Calculated properties

Compound & Symmetry & System & Functional & Mean electron mass [electron masses] \\
\hline
ordered GaP$_{0.4}$As$_{0.6}$ & I$\bar{4}$m2 & +1% uniaxial strain along [100] & vdW-DF-C09 & 0.04 \\
TiSnS4 & P3m1 & - & PBE+D3(BJ) & 0.78 \\